Simulation summary

Calculations on Si: silicon with 1 As and 2 Ga added, and 1 Si removed, structure 9ff758 with PBEsol yield an E − E_initial of -0.23 eV.